DFT results

Mg2CdZn3O6 [Pm] | GGA-PBE | energy of mixing from MgZnO2 and CdZnO2 in the Pm structure: 22.85 meV/atom